Calculated properties

r²SCAN gives an O atom (bonded to 1 Ga and 3 Zn; 3.75 Å from the defect) at an O vacancy holding one H (charge -1; as H on metal; the missing O was bonded to 1 In and 3 Zn; nearest metals In at 1.4 Å, Zn at 2.2 Å, Zn at 2.4 Å, Zn at 3.0 Å and In at 3.2 Å) in amorphous InGaZnO4 (remark: not checked against measurements; a learned potential made the glass; metals trap two of the electrons, and in HSE06 such forms are almost never as stable as charge +1; includes a lasting rearrangement of the glass; without the cell's charged background, about 0.2 eV higher per unit of positive charge; with the core hole its sign may differ) an initial-state O 1s binding-energy shift (relative to its element's mean in the defect-free film) of 0.48 eV and an initial-state O 1s binding-energy shift (relative to the same atom without the defect) of 0.03 eV.